Computed values

Task: estimate the PBEsol result for MoPt2Si3 (molybdenum platinum silicide) (Pmc21).
Answer: resistivity of a square wire of width 8 nm at 300 K 29.6 μΩ-cm

Q: What does PBEsol give for YZr2N3 (P-3m1)?
A: The resistivity of a square wire of width 8 nm at 300 K is 26.3 μΩ-cm.

Q: What does PBEsol give for ScTi3N4 (scandium titanium nitride) (Cmmm)?
A: The resistivity of a square wire of width 8 nm at 300 K is 23.2 μΩ-cm.

Task: estimate the PBEsol result for Ho2Cu4GaSi3 (holmium copper gallium silicide) (P4mm).
Answer: resistivity of a square wire of width 8 nm at 300 K 26.3 μΩ-cm

Task: estimate the PBEsol result for Zr3CuC (zirconium copper carbide) (Cmcm).
Answer: resistivity of a square wire of width 8 nm at 300 K 55.4 μΩ-cm

Task: estimate the PBEsol result for fcc Ca (Fm-3m).
Answer: resistivity of a square wire of width 8 nm at 300 K 32.3 μΩ-cm

Task: estimate the PBEsol result for ordered YSe0.8S0.2 (R-3m).
Answer: resistivity of a square wire of width 8 nm at 300 K 47.7 μΩ-cm

Task: estimate the PBEsol result for the Sc-Pd-Zn compound ScPdZn (Cmcm).
Answer: resistivity of a square wire of width 8 nm at 300 K 23.0 μΩ-cm

Q: What does PBEsol give for TiV2C3 (titanium vanadium carbide) (P-3m1)?
A: The resistivity of a square wire of width 8 nm at 300 K is 49.3 μΩ-cm.

Q: What does PBEsol give for the Sr-Pd-Cd compound Sr2Pd2Cd (Immm)?
A: The resistivity of a square wire of width 8 nm at 300 K is 17.4 μΩ-cm.

Q: What does PBEsol give for TiNb2C3 (titanium niobium carbide) (P-3m1)?
A: The resistivity of a square wire of width 8 nm at 300 K is 29.6 μΩ-cm.

Task: estimate the PBEsol result for Li2BaMg2Ge2 (lithium barium magnesium germanide) (R-3m).
Answer: resistivity of a square wire of width 8 nm at 300 K 169.4 μΩ-cm

Q: What does PBEsol give for LiEr6S8 (lithium erbium sulfide) (Fm-3m)?
A: The resistivity of a square wire of width 8 nm at 300 K is 33.3 μΩ-cm.

Task: estimate the PBEsol result for Sc4S3 (scandium sulfide) (Cmmm).
Answer: resistivity of a square wire of width 8 nm at 300 K 46.7 μΩ-cm

Task: estimate the PBEsol result for InTi2C MAX phase.
Answer: resistivity of a square wire of width 8 nm at 300 K 18.3 μΩ-cm

Task: estimate the PBEsol result for GaZr3N2 (gallium zirconium nitride) (P63/mmc).
Answer: resistivity of a square wire of width 8 nm at 300 K 78.4 μΩ-cm

Q: What does PBEsol give for Ti6ON2 (P-31m)?
A: The resistivity of a square wire of width 8 nm at 300 K is 59.7 μΩ-cm.

Task: estimate the PBEsol result for the La-Y-Al compound LaYAl4 (F-43m).
Answer: resistivity of a square wire of width 8 nm at 300 K 86.1 μΩ-cm

Q: What does PBEsol give for BaPdGe (barium palladium germanide) (P213)?
A: The resistivity of a square wire of width 8 nm at 300 K is 103.4 μΩ-cm.

Q: What does PBEsol give for the Sc-Ni-Al compound Sc12Ni5Al (Immm)?
A: The resistivity of a square wire of width 8 nm at 300 K is 151.0 μΩ-cm.

Task: estimate the PBEsol result for ScTi2N3 (scandium titanium nitride) (C2/m).
Answer: resistivity of a square wire of width 8 nm at 300 K 29.8 μΩ-cm

Q: What does PBEsol give for SrAu2Sb2 (strontium gold antimonide) (P21/m)?
A: The resistivity of a square wire of width 8 nm at 300 K is 56.5 μΩ-cm.

Task: estimate the PBEsol result for La2Rh2Ge (lanthanum rhodium germanide) (C2/c).
Answer: resistivity of a square wire of width 8 nm at 300 K 125.0 μΩ-cm

Task: estimate the PBEsol result for V6GaC4 (vanadium gallium carbide) (Cmcm).
Answer: resistivity of a square wire of width 8 nm at 300 K 53.7 μΩ-cm

Q: What does PBEsol give for gamma-CuTi-type AgZr?
A: The resistivity of a square wire of width 8 nm at 300 K is 28.0 μΩ-cm.

Q: What does PBEsol give for 1T-ZrTe2 (P-3m1)?
A: The resistivity of a square wire of width 8 nm at 300 K is 66.9 μΩ-cm.

Task: estimate the PBEsol result for Hf2NbTe2 (hafnium niobium telluride) (I4/mmm).
Answer: resistivity of a square wire of width 8 nm at 300 K 37.7 μΩ-cm

Task: estimate the PBEsol result for Ti3ZnO (titanium zinc oxide) (Cmcm).
Answer: resistivity of a square wire of width 8 nm at 300 K 29.8 μΩ-cm

Q: What does PBEsol give for Zr5TaC6 (zirconium tantalum carbide) (C2/m)?
A: The resistivity of a square wire of width 8 nm at 300 K is 39.5 μΩ-cm.

Q: What does PBEsol give for ZnTi2VN2 (P63/mmc)?
A: The resistivity of a square wire of width 8 nm at 300 K is 92.8 μΩ-cm.

Q: What does PBEsol give for V4C3 (vanadium carbide) (Cmmm)?
A: The resistivity of a square wire of width 8 nm at 300 K is 23.2 μΩ-cm.

Q: What does PBEsol give for cubic Laves phase Pd2Ca?
A: The resistivity of a square wire of width 8 nm at 300 K is 35.5 μΩ-cm.